First-principles data

1. Y2Ir2Ga (space group Immm): r²SCAN average DOS within approximately ±0.2 eV of the Fermi level 0.507 states/eV per atom
2. Ba2SrMn2O8 (space group R-3m), -0.75% isotropic strain within the (0001) plane: MACE-MPA-0 (machine-learned potential) volume 15.4 Å³/atom
3. MgGeAs2 (space group I-42d): LAK heat of formation -0.34 eV/atom
4. HfZr2Zn3 (space group P4/mmm): PBEsol νH 0.312, longitudinal acoustic velocity (polycrystalline average) 4.681 km s⁻¹, polycrystalline transverse sound velocity 2.447 km s⁻¹, Debye temperature (elastic) 313.0 K